Simulation summary

Calculations on the (001) surface of Ca2Fe7O11 [C2/m] (ending in O over Fe, from the bulk band edges) with DFT-r2SCAN yield a conduction band minimum below the vacuum level of 4.64 eV.

With DFT-HSE06, we obtain for Cu2CoSiO5(11-1) [C2/m, No. 12] (terminated by half a plane of Cu over Cu and O, from the bulk band edges) a conduction band minimum below the vacuum level of 3.63 eV.

Calculations on MgSe2O5(010) [Pbcn, No. 60] (terminated by Mg over 3 O, 2 Se, 2 O, 2 O, 2 Se, 3 O, Mg and Mg, from the bulk band edges) with DFT-HSE06 yield a conduction band minimum below the vacuum level of 3.04 eV.

With DFT-HSE06, we obtain for ordered Ge0.125Si0.875(110) [P-43m, No. 215] (terminated by 4 Si over GeSi3, from the bulk band edges) a conduction band minimum below the vacuum level of 4.47 eV.